First-principles data

| compound | symmetry | case | method | remark | result |
|---|---|---|---|---|---|
| R-phase BFO | - | Cr$_\text{Fe}$ center, 1 in 6 | BEEF-vdW | - | net spin moment of the cell 2 μB; largest spin moment on one atom 3.779 μB |
| Ga2Al5P7 | Imm2 | neutral Al vacancy (site 3 of 3), 28-atom cell, from the pure elements | HSE06 hybrid DFT | doubtful: it includes the strain energy of another functional's geometry | formation energy 5.9 eV |
| La2Rh2In | P4/mbm | (100) surface, 11.4 Å film | HSE06 hybrid DFT | - | calculated band gap 0.0 eV |
| GdH3 | P-3c1 | - | PBEsol+SOC | - | density of states within about 0.4 eV of the Fermi level 0.031 states/eV per atom; largest spin moment on one atom 6.760 μB; largest orbital moment on one atom, in size 0.015 μB |
| FeCaSbO$_5$ | #15 | v$_\text{Fe}^{×}$ center, 32-atom cell | HSE06 hybrid DFT | doubtful | calculated widest gap near the Fermi level 1.276 eV |
| HfTeH$_2$ | #160 | (11$\bar{2}$0) face, 8.9 Å film | LAK | doubtful: it includes the strain energy of another functional's geometry | surface energy 0.4 J/m² |
| YMg$_5$ | #155 | (10$\bar{1}$0) face, 9.6 Å film | vdW-DF-C09 | - | calculated band gap 0.0 eV |
| Sn$_2$Pd$_3$S$_2$ | #199 | - | AM05 | - | density of states within about 0.4 eV of the Fermi level 0.354 states/eV per atom |
| GaAgAuSc | #216 | (110) face, 9.2 Å film | r2SCAN meta-GGA | - | density of states within about 0.2 eV of the Fermi level 0.466 states/eV per atom |
| nickel monoxide | #166 | Mn$_\text{Ni}$ center, 1 in 14 | HSE06 hybrid DFT | doubtful: it includes the strain energy of another functional's geometry | substitution energy -0.7 eV |
| AlZn$_4$Ti$_5$ | #123 | (110) face, 7.9 Å film | HISS | doubtful: it includes the strain energy of another functional's geometry | surface energy 1.7 J/m² |
| Rh$_2$Ru | #164 | N$_\text{i}^{×}$ center, 27-atom cell, Ru-rich | HSE06 hybrid DFT | doubtful: it includes the strain energy of another functional's geometry | formation energy 1.0 eV |